When Ca₂SrF₆ (space group I4/mmm) (-2% biaxial strain in the (001) plane) is calculated with DFT-LDA, the hole mass (harmonic mean over directions) is 1.843 m_e, the energy relative to the unstrained cell is 6.374 meV/atom and the mean in-plane stress, positive in tension is -3.899 GPa. We ran DFT (PBE) on GaInPAs (space group Pmn2₁) (-2% biaxial strain in the (001) plane) and found that its hole mass (harmonic mean over directions) is 0.065 m_e, its energy relative to the unstrained cell is 6.339 meV/atom and its mean in-plane stress, positive in tension is -2.027 GPa. We ran r2SCAN meta-GGA on Hf₂ZnCdO₆ (space group R3) (remark: doubtful) and found that its hole mass (harmonic mean over directions) is 1.510 m_e. When MoHfLi₂O₆ (space group R3) is calculated with DFT (PBEsol) (remark: doubtful), the hole mass (harmonic mean over directions) is 2.672 m_e. When a 2D form of yttrium trichloride (YCl₃) (-1.5% biaxial strain in its plane) is calculated with LDA (VWN), the hole mass (harmonic mean over directions) is 1.470 m_e. When ScNa₃F₂Cl₄ (space group I4/mmm) is calculated with r2SCAN meta-GGA (remark: doubtful), the hole mass (harmonic mean over directions) is 3.343 m_e. When SnPN₃ (space group Amm2) is calculated with DFT (PBEsol), the hole mass (harmonic mean over directions) is 0.858 m_e. We ran DFT-LDA on Ga₂ScYO₆ (space group P2₁/c) (-3% biaxial strain in the (001) plane, other dimensions held) and found that its hole mass (harmonic mean over directions) is 1.116 m_e. We ran MS2 on Al₂GaInAsP₂Sb (space group Pm) (+2.25% shear strain between [001] and [010]) and found that its hole mass (harmonic mean over directions) is 0.230 m_e. We ran r²SCAN+D3(BJ) on In4Te2SeS (space group P3m1) and found that its hole mass (harmonic mean over directions) is 0.181 m_e. When AlGa₂B₃N₆ (space group R3) (at 6 GPa) is calculated with r²SCAN+rVV10 (remark: doubtful: the result may have an error that comes from the set-up or the analysis), the hole mass (harmonic mean over directions) is 0.903 m_e. We ran BLYP on GeZrO₄ (space group P4̄m2) (remark: doubtful) and found that its hole mass (harmonic mean over directions) is 1.690 m_e.